{"formula": "chlorinated m-HfO2(-111), Cl areal density 9.2 × 10¹⁴ cm⁻²", "case": "reaction Hf(SCH3)* + 3 Cl* → Hf vacancy + HfCl3(SCH3)(g) at a top Hf atom (originally bonded to 4 O and 3 Cl), 1.31 nm² cell", "xc": "RPBE//r2SCAN+rVV10", "remark": "not checked against measurements; includes the strain of a crowded layer; may include a rearrangement of the surface", "E_des of the etch product [eV]": -0.25}
{"formula": "underdense amorphous InGaZnO4 of density 5.24 g/cm³", "case": "Zn atom (neighbours O at 1.93, 1.95 and 1.99 Å; H at 1.72 Å; nearest metal Zn at 2.85 Å; 1.72 Å from the defect) at an O vacancy holding one H (charge -1; as H on metal; the missing O was bonded to 2 In and 2 Zn; nearest metals Zn at 2.1 Å, In at 2.2 Å, In at 2.3 Å, Zn at 2.3 Å and Ga at 3.4 Å)", "xc": "DFT-r2SCAN", "remark": "not checked against measurements; a learned potential made the glass; it may ionize in a larger cell; metals trap two of the electrons, and in HSE06 such forms are almost never as stable as charge +1; without the cell's charged background, about 0.2 eV higher per unit of positive charge; with the core hole its sign may differ", "initial-state Zn 1s core-level binding energy shift relative to the Zn average in the defect-free film [eV]": 0.24, "initial-state Zn 1s core-level binding energy shift relative to the same atom in the defect-free structure [eV]": 0.59}
{"formula": "a-Ga2O3", "case": "O atom (bonded to 4 Ga; to 3 Ga without the defect; 3.08 Å from the defect) at an O vacancy (charge 0; the missing O was bonded to 4 Ga; nearest metals Ga at 1.4 Å, Ga at 2.0 Å, Ga at 2.1 Å, Ga at 2.2 Å and Ga at 3.4 Å)", "xc": "HSE06 on r2SCAN geometries", "remark": "such values missed their lab check; a learned potential made the glass", "C_Q(¹⁷O) [MHz]": 4.10}
{"formula": "bare (0001) face of ruthenium", "case": "reaction AlMe2(OiPr) → AlMe(OiPr)* + Me* (AlMe2(OiPr) = isopropoxodimethylaluminium) at a full inhibitor layer of (dimethylamino)trimethylsilane (bound by SiMe3(NMe2) → SiC5H14N* + ½ H2; 1.9 per nm²), 1.57 nm² cell, gas at 10 Pa", "xc": "transition-state theory on rev-vdW-DF2//r2SCAN+rVV10", "remark": "not checked against measurements; from a constrained structure, not a true saddle; the inhibitors move aside, over an unknown barrier; the product can fall back, so it assumes a further step that takes 1 s; the top may be a constrained point on the way into the layer; with estimated vibrations", "log₁₀ of the net reaction rate per surface site (s⁻¹) at 150 °C, side reactions ignored": -6.5, "log₁₀ of the net reaction rate per surface site (s⁻¹) at 250 °C, side reactions ignored": -5.8, "log₁₀ of the net reaction rate per surface site (s⁻¹) at 350 °C, side reactions ignored": -6.7}
{"formula": "β-Si3N4(0001) with NH2 and NH coverages of 6.0 and 6.0 nm⁻²", "case": "etch step (*N)2(*NH)SiF + H2O(g) → (*N)2SiF(OH)···*NH2 (H2O adding across the Si-N back bond (to *NH); biaxially strained by -4%), 1.38 nm² cell", "xc": "transition-state theory on r2SCAN+rVV10", "remark": "this method missed its lab check on barriers", "log10 of the elementary-step rate per free surface site in s⁻¹ from the gas at p = 1 Torr and T = 25 °C": -21.9, "log10 of the elementary-step rate per free surface site in s⁻¹ from the gas at p = 1 Torr and T = 250 °C": -11.8, "log10 of the elementary-step rate per free surface site in s⁻¹ from the gas at p = 1 Torr and T = 600 °C": -6.4, "decadic logarithm of the barrier-crossing rate constant in s⁻¹ from the adsorbed state at 25 °C": -19.0, "decadic logarithm of the barrier-crossing rate constant in s⁻¹ from the adsorbed state at 250 °C": -6.2, "decadic logarithm of the barrier-crossing rate constant in s⁻¹ from the adsorbed state at 600 °C": 0.6}
{"formula": "TiSi2", "sg": "Fddd", "case": "Sb on Ti's site, with a the shortest axis and c the longest", "xc": "DFT-r2SCAN", "remark": "not checked against measurements", "E_f − E_f,min for Sb sites, Ti-rich limit bounded by zero native defect formation energy [eV]": 5.21, "E_f − E_f,min for Sb sites, Si-rich limit bounded by zero native defect formation energy [eV]": 0.00, "formation energy relative to the most stable Sb site, at the midpoint of the chemical potential range [eV]": 2.47}
{"formula": "WAl5", "sg": "P6322", "case": "hop of a host Al atom into an adjacent Al vacancy, 2.74 Å jump with fractional vector 0, -0.33, 0.25, from the 2d Al site to the 6g Al site", "xc": "DFT-PBEsol", "remark": "not checked against measurements", "migration energy Em [eV]": 0.98, "reverse migration barrier [eV]": 0.58}
{"formula": "the reaction CH3NCH2* → CH2NCH2* + H* on Mo/N-terminated β-Mo2N(001)", "xc": "harmonic transition-state theory on RPBE//rev-vdW-DF2", "log10 k_fwd (s⁻¹) at 200 °C": 5.6, "log10 k_fwd (s⁻¹) at 300 °C": 6.8, "log10 k_fwd (s⁻¹) at 400 °C": 7.7, "reactive sticking coefficient at 300 °C (log10)": -0.4}
{"formula": "Si4O5N2 (amorphous)", "case": "one H2O molecule, at one cell's lowest site, centred 2.36 Å from the nearest atom of the undisturbed glass, closest contact H to O 1.34 Å, at rest", "xc": "r2SCAN+rVV10", "remark": "a learned potential made the glass; bonds of the glass change; for the intact gas, which may also react with the glass", "highest harmonic vibrational wavenumber of the guest in the rigid glass [cm⁻¹]": 3250, "2nd highest guest harmonic frequency in the frozen-host approximation [cm⁻¹]": 1970, "rigid-host harmonic frequency ω of guest mode 3 (in descending order of frequency) [cm⁻¹]": 1600, "harmonic vibrational frequency of the guest's 4th highest mode with the glass atoms frozen [cm⁻¹]": 1080, "harmonic vibrational frequency of the guest's 5th highest mode with the glass atoms frozen [cm⁻¹]": 1030, "harmonic vibrational frequency of the guest's 6th highest mode with the glass atoms frozen [cm⁻¹]": 730}
{"formula": "W(110) (clean surface)", "case": "ordered monolayer of the amine C18H39N (R-NH2 → RNH2*, R = octadecyl), 3.54 molecules per nm², 1 per cell", "xc": "rev-vdW-DF2", "N_gauche in the tails [per cell]": 0, "mean number of adsorbate–substrate bonds [per molecule]": 1, "N(molecule)–W(surface) bond length [Å]": 2.31}
{"formula": "O vacancy near the interface of monoclinic HfO2(001) on amorphous SiO2", "case": "3.4 Å into the monoclinic HfO2 from interface 1, at a site bonded to 3 Hf", "xc": "DFT-HSE06", "remark": "one site in one model; a metastable level; this method missed its lab check", "Et − EV (0/-1, m-HfO2) [eV]": 5.44, "ε(0/-1) below the conduction band minimum of monoclinic HfO2 [eV]": 0.24, "ε(0/-1) − E_VBM, a-SiO2 [eV]": 6.00, "E_CBM(a-SiO2) − ε(0/-1) [eV]": 1.48, "Et − EV (-1/-2, m-HfO2) [eV]": 5.18, "ε(-1/-2) below the conduction band minimum of monoclinic HfO2 [eV]": 0.50}
{"formula": "the gas-phase dissociative electron attachment e⁻ + OAc → CO2⁻ + CH3", "case": "parent molecule: the neutral radical of the acetato ligand", "xc": "CCSD(T)//ωB97X-D3(BJ)", "remark": "not checked against measurements", "thermodynamic energy threshold E_thr at 0 K [eV]": -0.13}
{"formula": "interstitial O in amorphous Ga-Zn-O with an Ga/Zn atomic ratio of 5/1", "case": "at a site where it rests at charge 0 as a peroxide ion, with O bonded to Zn at 2.05 Å, Ga at 2.11 Å, Ga at 2.34 Å, and O bonded to Ga at 1.83 Å", "xc": "HSE06 (relaxed in HSE06)", "remark": "a learned potential made the glass; not checked against measurements, and a related check on crystals missed; one site in one model", "(0/-) level's depth below the conduction band minimum [eV]": 1.37, "(-/2-) level's depth below the conduction band minimum [eV]": 1.90, "(0/2-) level relative to the valence band maximum [eV]": 1.90, "(0/-) level relative to the valence band maximum [eV]": 2.16, "(-/2-) level relative to the valence band maximum [eV]": 1.63}
{"formula": "reaction CH3CH* → CH2CH* + H* on Si-terminated ZrSi2(021) (axes c < a < b)", "xc": "optB88-vdW//rev-vdW-DF2", "remark": "the same calculation in rev-vdW-DF2 missed its lab check", "Ea from the adsorbed reactant [eV]": 0.55}
{"formula": "gas-phase reaction Cd(NEtMe)2 → CdH(NEtMe) + MeN=CHMe", "xc": "ωB97M-V//PBE0-D3(BJ)", "remark": "not checked against measurements", "one-step activation enthalpy at 298 K [kJ/mol]": 166.2, "ΔG‡ (298 K, 1 bar), one step [kJ/mol]": 169, "ΔG‡ (500 K, 1 bar), one step [kJ/mol]": 171, "ΔG‡ (700 K, 1 bar), one step [kJ/mol]": 171}
{"formula": "gas-phase ligand exchange SiH3N(CH3)2 + SiH3N(CH3)2 → SiH2(N(CH3)2)2 + SiH4", "xc": "ωB97X-D3(BJ)", "reaction entropy change ΔS at 298 K and a pressure of 1 bar [J/(mol K)]": -36.1, "zero-point energy correction to the reaction enthalpy [kJ/mol]": -2.1}
{"formula": "Mg-doped wurtzite ZnO with Mg on 16.7% of cation sites", "case": "(0001) film at +2% biaxial strain, one quasi-random Zn40Mg8O48 cell, uniform polarization reversal through the layered hexagonal structure", "xc": "DFT (LDA)", "remark": "the same calculation in r2SCAN+rVV10 missed its lab check; real films switch at far lower fields", "homogeneous-switching coercive field from the path's steepest slope, forward [MV/cm]": 17.8, "intrinsic coercive field from max. dE/dP along the path, backward switching [MV/cm]": 17.8}
{"formula": "wurtzite Zn0.67Mg0.33O(0001) film sandwiched between Ta-terminated TaN(111) electrodes under short-circuit conditions", "case": "8 cation planes thick, ordered alloy with zigzag chains of the rarer cation, rock-salt TaN strained to fit the film, single domain", "xc": "r2SCAN+rVV10", "remark": "not checked against measurements; an interface reacted; carriers spilled into the film in r2SCAN+rVV10, so barriers and fields reflect a pinned band edge, not the interface", "out-of-plane electric field in the film (negative when opposite to the polarization) [MV/cm]": -2.6}
{"formula": "the aqueous cleavage of the Zr-N bond of Zr(OH)3-NHZr(OH)3 (a cluster model of the oxidised surface of a nitride of Zr) by acid hydrolysis with H3O⁺", "case": "3 further explicit waters, etchant at 1 mol/L, hydrolysis", "xc": "ωB97M-V/C-PCM//B3LYP-D4", "remark": "this method missed its lab check; no saddle was found, so a constrained structure stands in for it; includes the metal's uptake of water; the metal may hold too few waters; forms with a further bridge, which can be much lower, were left out", "ΔGTS relative to the free reactants for Zr–N bond scission at 25 °C [kJ/mol]": -145.7}
{"formula": "the aqueous equilibrium [Sr(H2PO4)(H2O)7]⁺ ⇌ [Sr(HPO4)(H2O)7] + H⁺", "case": "ligand, in any protonation state: phosphate", "xc": "ωB97M-V/SMD//B3LYP-D4 with no outer waters and a literature proton hydration energy", "remark": "this method missed its lab check; the method's mean absolute error on like measurements is 4.1 log units", "negative base-10 logarithm of the acid dissociation constant at 25 °C": 6.1, "standard Gibbs energy of reaction (ΔrG°) at 25 °C [kJ/mol]": 34.6}
{"formula": "amorphous In-Ga-Zn-O (In:Ga:Zn = 3:1:2)", "case": "O atom (bonded to 1 In, 1 Ga and 2 Zn; 2.77 Å from the defect) at an O vacancy (charge +2; the missing O was bonded to 2 In and 1 Ga; nearest metals In at 2.2 Å, In at 2.5 Å, Ga at 3.0 Å, Ga at 3.1 Å and In at 3.3 Å)", "xc": "DFT-r2SCAN", "remark": "not checked against measurements; a learned potential made the glass; includes a lasting rearrangement of the glass; without the cell's charged background, about 0.2 eV higher per unit of positive charge; with the core hole its sign may differ", "initial-state O 1s core-level binding energy shift relative to the O average in the defect-free film [eV]": 0.50, "initial-state O 1s core-level binding energy shift relative to the same atom in the defect-free structure [eV]": -0.01}
{"formula": "wurtzite GaN", "sg": "P63mc", "case": "vacancy of Ga next to interstitial H, charge 0, spin 1, about Cs symmetry, nucleus: Ga with 4 N at 1.88 to 1.99 Å, 3.29 Å from the atom with the most spin, mean of 2 alike", "xc": "DFT-HSE06", "⁶⁹Ga nuclear quadrupole coupling eQV_zz/h [MHz]": -22.2, "asymmetry parameter η": 0.17, "spin density integrated over the atom's Voronoi cell [electrons]": -0.002, "s-orbital spin population in the atom's PAW sphere [electrons]": -0.001, "l = 1 component of the spin population in the atom's PAW sphere [electrons]": -0.001, "d-projected spin magnetization within the atom's PAW sphere [electrons]": 0.001}
{"formula": "single Rh adatom at an A-type step on Rh(111) with 50% Mn in the edge row, at every other site", "xc": "transition-state theory on PBEsol", "remark": "the same calculation in r2SCAN+rVV10 missed its lab check on barriers; the adatom is metastable, as it's lower once it enters or rearranges the surface; the added element's arrangement is assumed", "k_terrace per path for hopping (T = 25 °C) [s⁻¹]": 1.7e+09, "k_terrace per path for hopping (T = 100 °C) [s⁻¹]": 7.2e+09, "k_terrace per path for hopping (T = 250 °C) [s⁻¹]": 3.7e+10, "k_terrace per path for hopping (T = 400 °C) [s⁻¹]": 9.1e+10}
{"formula": "a-In2O3", "case": "O atom (bonded to 4 In; 3.10 Å from the defect) at an O vacancy holding two H (charge +2; as one H on metal and a hydroxyl; the missing O was bonded to 4 In; nearest metals In at 1.9 Å, In at 2.2 Å, In at 2.3 Å, In at 2.5 Å and In at 3.7 Å)", "xc": "HSE06 on r2SCAN geometries", "remark": "such values missed their lab check; a learned potential made the glass", "C_Q(¹⁷O) [MHz]": -2.34}
{"formula": "Si0.5Ge0.5(100)-(2×1), with one H on each dimer atom", "case": "reaction Ge-H* + Ge2H6 → Ge-GeH2(GeH3)* + H2, 1.22 nm² cell, gas at 10 Pa", "xc": "transition-state theory on ωB97M-V//r2SCAN+rVV10", "remark": "r2SCAN+rVV10 missed its lab check on sticking probabilities; a lower path may exist; one random arrangement of the alloy", "Arrhenius activation energy for reaction from the adsorbed state (250 °C) [eV]": 2.28, "lg(k/s⁻¹) for the reaction starting from the adsorbed state, 250 °C": -9.6, "lg(k_rev/s⁻¹), T = 250 °C": -13.7, "decadic logarithm of the reaction probability per incident molecule at 250 °C": -21.5}
{"formula": "ZrLa3Sb5", "sg": "P63/mcm", "case": "r2SCAN structure", "xc": "r2SCAN + SOC", "remark": "without dispersion, so weakly bound layers or chains may lie too far apart", "vF (Fermi-surface average) [×10⁵ m/s]": 6.44}
{"formula": "an isolated pair of neutral Sr and Nb atoms", "case": "lowest electronic state found", "xc": "scalar-relativistic r2SCAN", "splitting between the two lowest-energy electron configurations found (R = 1.8 Å) [eV]": 0.12, "splitting between the two lowest-energy electron configurations found (R = 2 Å) [eV]": 0.30, "splitting between the two lowest-energy electron configurations found (R = 2.2 Å) [eV]": 0.50, "splitting between the two lowest-energy electron configurations found (R = 2.4 Å) [eV]": 0.34, "splitting between the two lowest-energy electron configurations found (R = 2.6 Å) [eV]": 0.30}
{"formula": "TiO2", "sg": "P42/mnm", "case": "slip by [10-1] on (101), between atomic planes 0.76 Å apart", "xc": "HSE06 on r2SCAN geometries", "remark": "not checked against measurements; the crystal is soft or unstable, so it depends on the cell's height", "unstable stacking fault energy γ_usf with in-plane relaxation also allowed [mJ/m²]": 1810}
{"formula": "ZrHfO4", "sg": "Pc", "case": "tungsten-for-hafnium substitution, net spin 1 μB at charge +1 and 2 μB at charge 0", "xc": "HISS", "remark": "the host also self-traps holes; from an extrapolated curve; such barriers missed their lab check, and real ones can be far lower", "classical hole trapping barrier from configuration-coordinate potential energy curves, defect charge 0 before capture [eV]": 2.13}
{"formula": "Si", "case": "vacancy next to hydrogen in an interstitial position, charge -1, C3v symmetry, local vibrational mode: the highest of 2, mainly a stretch of Si-H", "xc": "DFT-r2SCAN", "remark": "the ground state's spin is unsure", "vibrational frequency in the harmonic approximation [cm⁻¹]": 2147, "harmonic mode frequency ω (64-site supercell, Brillouin zone sampled at one point) [cm⁻¹]": 2088, "harmonic frequency with the defect's H replaced by D [cm⁻¹]": 1543, "harmonic frequency with one ²⁸Si atom 1.48 Å from the defect's H replaced by ³⁰Si [cm⁻¹]": 2145}
{"formula": "the gas-phase dissociation ZnCl(NH2)⁺ → Zn(NH2) + Cl⁺", "xc": "ωB97M-V//ωB97X-D3(BJ)", "remark": "not checked against measurements", "E_diss at 0 K [eV]": 8.20}
{"formula": "Al7GaN8", "sg": "Cm", "case": "boron-for-gallium substitution, an ordered alloy", "xc": "DFT-r2SCAN", "net atomic charge of B from Bader analysis, defect charge state 0 [e]": 2.19}